SiO2 (space group P3121) (α-quartz structure, in biaxial tension in (11-20), equal strains in the plane, free along its normal) was studied in r²SCAN (remark: past the peak, where the crystal may have given way; past the first instability in r2SCAN), where its length of the most stretched Si–O bond at 27% biaxial strain equals 1.969 Å.